Calculated properties

Au₃In₂Pd₄ [C2/m], neutral Au vacancy defect (Vac_Au) (next to 3 Au, 3 In and 6 Pd), 36-atom cell | r2SCAN | N(E) within ~0.4 eV of EF: 0.347 states/eV per atom
FeSiTi [Pnma], (010)-oriented surface, 5.8 Å film | HSE06 | computed energy gap: 0.00 eV
Ba₂O₆RuSb₂Sr [P3̄m1] | BLYP (remark: doubtful: it includes the strain energy of another functional's geometry) | E_mix (ref. Ba₃RuSb₂O₆ and Sr₃RuSb₂O₆, both P3̄m1): -4.506 meV/atom
Ge₃Mg₄O₁₆Sn₃ [P3m1], neutral O vacancy defect (Vac_O) (next to 3 Ge and 1 Mg), 26-atom cell | evGW0@r2SCAN | computed maximum gap around the Fermi energy: 4.338 eV | computed E_gap (HOMO-LUMO): 4.338 eV
SnV₅ [Cmmm], (100)-oriented surface, 4.3 Å film | HSE06 | computed energy gap: 0.00 eV
HfFeRhAl, (110) film, about 9 Å thick, with Tl for the outermost Al | MS-B86bl | total magnetic moment per atom: 0.20 μ_B/atom
Sn3Si5 [P3m1], Al substituting for Sn (next to 3 Si and 1 Sn), 16.7% Al | r2SCAN | lattice parameter along the a axis: 4.034 angstrom | lattice constant c: 13.86 angstrom | ⟨dNN⟩ (dopant site, 4-fold coordination): 2.504 angstrom | volume change per atom: -2.600 %
NaCdAs [Pnma], (001) surface, 4.0 Å film | PBEsol | computed energy gap: 0.66 eV
Ca2Pt4Al3Si [P-4m2], neutral Al-on-Pt antisite (site 1 of 3), 30-atom cell, from the pure elements | PET-MAD-S 1.6 (machine-learned potential) | E_form: 1.73 eV
La2Ir3PdAl4 [P-4m2], neutral Al interstitial, 40-atom cell, from the pure elements | r2SCAN+SOC (remark: doubtful: it includes the strain energy of another functional's geometry) | E_form: 2.31 eV
HfZrMoZn [P4mm], (110) surface, 11.9 Å film | HSE12+SOC | N(E) within ~0.2 eV of EF: 0.659 states/eV per atom
AlGa₅InP₇ [Imm2], neutral Ga vacancy defect (Vac_Ga) (site 1 of 5), 28-atom cell, from the pure elements | PBEsol | E_form: 4.42 eV